[DFT (r2SCAN)] Nb4Ta6O7 [I4/mmm]: net moment = 0.0 μB/atom